When Al3Co (space group Pm-3m, No. 221) ([111] axis strained uniaxially by +3%) is calculated with GGA-PBEsol (remark: doubtful), the avg. transverse strain ε_T is -0.825 %.

We ran GGA-PBE on stannite SnFeCu2S4 ([110] axis strained uniaxially by +3%) and found that its avg. transverse strain ε_T is -0.961 %.

When NaBaZrBiO6 (space group P4/nmm) (-1% uniaxial strain along [110]) is calculated with r²SCAN, the avg. transverse strain ε_T is 0.194 %.

We ran r²SCAN on SnZnCu2S4 (space group I-42m, No. 121) ([001] axis strained uniaxially by +0.8%) and found that its avg. transverse strain ε_T is -0.306 %.

When 2H-Si ([0001] axis strained uniaxially by +1.6%) is calculated with r²SCAN, the avg. transverse strain ε_T is -0.211 %.

We ran PBE+D3(BJ) on ordered GaTe0.5Se0.5 (space group R3m, No. 160) ([1-100] axis strained uniaxially by +1.5%) and found that its avg. transverse strain ε_T is -0.379 %.

We ran r²SCAN on ScAlN2 (space group R-3m) (+1% uniaxial strain along [11-20]) and found that its avg. transverse strain ε_T is -0.211 %.

When ordered AlTe0.25Se0.5S0.25 (space group P3m1, No. 156) ([1-100] axis strained uniaxially by +0.8%) is calculated with PBE+D3(BJ), the avg. transverse strain ε_T is -0.180 %.